Computed values

InZn<sub>2</sub> in I4/mmm by optB86b-vdW (remark: doubtful: it includes the strain energy of another functional's geometry) => heat of formation 0.11 eV atom⁻¹
CaGa3Al4 in P4/mmm by LDA => heat of formation -0.17 eV atom⁻¹